DFT results

Compound	Case	Theory	Remark	net intrinsic atomic orbital charge of the outer-sphere water molecules [e]
[Fe(C3H2O4)(OH)(H2O)3] in water	octahedral, sextet, ligand bound by 2 carboxyl O; ligand, in any protonation state: malonate	ωB97M-V/SMD//B3LYP-D4 with 12 explicit outer waters	-	0.16
[Ti(C7H5O2)(OH)3(H2O)2] in water	octahedral, singlet, ligand bound by 1 carboxyl O; ligand, in any protonation state: benzoate	ωB97M-V/SMD//B3LYP-D4 with 12 explicit outer waters	-	0.15
[SrCl(OH)(H2O)5] in water	pentagonal bipyramidal, singlet	ωB97M-V/SMD//B3LYP-D4 with 12 explicit outer waters	-	-0.03
[Nb(C4H4O6)(OH)3(H2O)] in water	octahedral, singlet, ligand bound by 1 alcohol O and 1 carboxyl O, protonated at alcohol O and carboxyl O; ligand, in any protonation state: L-tartrate	ωB97M-V/SMD//B3LYP-D4 with 12 explicit outer waters	-	0.28
[Ni(C6H4NO2)(H2O)4]+ in water	octahedral, triplet, ligand bound by 1 carboxyl O and 1 ring N; ligand, in any protonation state: picolinate	ωB97M-V/SMD//B3LYP-D4 with 12 explicit outer waters	-	0.16
aqueous [Zn(C3H3NS)(H2O)5]²⁺	octahedral, singlet, ligand bound by 1 ring N; ligand, in any protonation state: thiazole	ωB97M-V/SMD//B3LYP-D4 with 12 explicit outer waters	-	0.48
aqueous [AgCl(H2O)3]	tetrahedral, singlet	ωB97M-V/SMD//B3LYP-D4 with 12 explicit outer waters	-	0.03
[SnCl(H2O)3]+ in water	seesaw, singlet	ωB97M-V/SMD//B3LYP-D4 with 12 explicit outer waters	-	0.38
[Co(NH3)(OH)(H2O)4]+ in water	octahedral, quartet	ωB97M-V/SMD//B3LYP-D4 with 12 explicit outer waters	a structure keeps a stray imaginary mode	0.15
[MnCl(OH)(H2O)4] in water	octahedral, sextet	ωB97M-V/SMD//B3LYP-D4 with 12 explicit outer waters	-	0.06
[Cu(NH3)(H2O)4]²⁺(aq)	square pyramidal, doublet	ωB97M-V/SMD//B3LYP-D4 with 12 explicit outer waters	-	0.59
[Hf(O2)(OH)4(H2O)]2- in aqueous media	pentagonal bipyramidal, singlet, ligand bound by 2 O; ligand, in any protonation state: peroxide	ωB97M-V/SMD//B3LYP-D4 with 12 explicit outer waters	-	-0.75